DFT results

| crystal | space group | case | method | result |
|---|---|---|---|---|
| SnSiO4 | #65 | under +1.8% shear between [100] and [001] | GGA-PBEsol | energy relative to the unstrained cell 2.090 meV/atom; shear stress 3.651 GPa |
| Ga3InSb4 | #156 | +3% (0001) biaxial strain | GGA-PBEsol | strain normal to the (0001) plane -1.293 % |
| AlCuIr | #156 | - | PET-OMat-S (machine-learned potential) | shear modulus (Hill average) 63.74 GPa; Young's modulus (Hill average) 169.8 GPa; elastic constant C11 267.8 GPa; elastic constant C12 116.0 GPa; elastic constant C13 112.3 GPa; elastic constant C33 304.4 GPa |
| HgS | #63 | same cell size and shape as PbS | vdW-DF2 | mean Fermi velocity 2.666 10⁵ m/s |
| MgCdZnSe3 | P3m1 | - | MACE-MPA-0+D3(BJ) (machine-learned potential) | bulk modulus 51 GPa |
| WTiCs2Br6 | #164 | - | PET-MAD-S 1.6 (machine-learned potential) | elastic constant C44 17.68 GPa; Poisson's ratio (Hill average) 0.256; longitudinal speed of sound in a polycrystal 2.609 km/s; transverse speed of sound in a polycrystal 1.494 km/s; elastic Debye temperature 158.2 K |
| Zr2SnGeO8 | #25 | - | SevenNet-0 (machine-learned potential) | volume 11.4 Å³ per atom |
| MoFeNi2P2 | Amm2 | +2% biaxial strain in the (001) plane | GGA-PBEsol | magnetic moment 0.31 μB per atom |
| VInTlO4 | #164 | - | PBE+U | magnetic moment 0.00 μB per atom |
| Co3GeSi2 | #65 | - | LDA | magnetic moment 0.17 μB per atom |
| Al2Sc2YN5 | #160 | +1.5% biaxial strain in (10-10), no Poisson relaxation | AM05 | calculated smallest direct gap 1.032 eV |
| AuPt | #187 | - | GGA-PBE | lowest optical phonon at the zone centre (negative if imaginary) 33.54 cm⁻¹ |